Computed values

Task: estimate the r2SCAN result for a Ga atom (bonded to 4 O; 3.17 Å from the defect) at an O vacancy with one H 3.5 Å away (charge -1; as H on metal; the missing O was bonded to 2 Ga and 1 Zn; the metals nearest to the vacant site are Ga at 1.3 Å, Ga at 1.8 Å, Zn at 2.1 Å, Ga at 3.2 Å and Ga at 3.5 Å) in a-Ga-Zn-O (cation ratio Ga:Zn = 2:1) (remark: such values missed their lab check; a learned potential made the glass; metals trap two of the electrons).
Answer: quadrupole coupling C_Q of ⁷¹Ga 30.8 MHz and field-gradient asymmetry η 0.25